At the HSE06, as a correction to r2SCAN+U+rVV10 level, a (011) slab of Ca2NiO6Te in P2_1/c, no. 14 (remark: about 1.0 eV more on a face of like energy) shows an ionisation potential at the HSE06 level of 6.07 eV and a HSE06 electron affinity of the most stable surface of 1.83 eV.

At the r2SCAN level, a (11-21) slab of B6TaZr2 in P6/mmm, no. 191 shows an electron work function of 4.25 eV.